{"formula": "trigonal Na3 O1 S2", "sg": "P3, #143", "xc": "DFT (PBEsol)", "volume [Å³/atom]": 19}